First-principles data

With r2SCAN+rVV10, we obtain for ThPd3Se4 (Pm-3n, no. 223) a net magnetic moment μ of 0.00 μ_B/atom. With r²SCAN, we obtain for GaIr2Ba3 (P-31m, no. 162) a net magnetic moment μ of 0.00 μ_B/atom. Calculations on Th2SbN2 (I4/mmm, no. 139) with r2SCAN+rVV10 yield a net magnetic moment μ of 0.00 μ_B/atom. Calculations on B2 InY (Pm-3m, no. 221) with GGA-PBEsol yield a net magnetic moment μ of 0.00 μ_B/atom. With GGA-PBE, we obtain for PaO2F (P-3m1, no. 164) a net magnetic moment μ of 0.00 μ_B/atom. With r²SCAN, we obtain for Cd5Ti4N3 (P-3m1, no. 164) a net magnetic moment μ of 0.00 μ_B/atom. Calculations on Ir2Rh4AsP2 (I4mm, no. 107) with GGA-PBEsol yield a net magnetic moment μ of 0.00 μ_B/atom. Calculations on PuAs (Fm-3m) with r²SCAN yield a net magnetic moment μ of 0.00 μ_B/atom. As measured, it has a saturation moment per atom of 0.335 μB. Calculations on Rh2LaB2 (Fddd, no. 70) with r²SCAN yield a net magnetic moment μ of 0.00 μ_B/atom. With PBE0, we obtain for ZrCaCsF7 (Cmcm, no. 63) a net magnetic moment μ of 0.00 μ_B/atom. Calculations on ZnNi2Sc (Fm-3m, no. 225) with r²SCAN yield a net magnetic moment μ of 0.00 μ_B/atom. With r²SCAN, we obtain for Ca3Pb2Bi2O12 (R-3) a net magnetic moment μ of 0.00 μ_B/atom. With vdW-DF-cx, we obtain for CsRbI (R3m) a net magnetic moment μ of 0.00 μ_B/atom. With r2SCAN+rVV10, we obtain for Ce3B2C3 (Cmmm, no. 65) a net magnetic moment μ of 0.00 μ_B/atom. Calculations on Au2Ac3Si2 (Imm2, no. 44) with r²SCAN yield a net magnetic moment μ of 0.00 μ_B/atom. Calculations on TlPd3 (R-3m, no. 166) with r²SCAN yield a net magnetic moment μ of 0.00 μ_B/atom.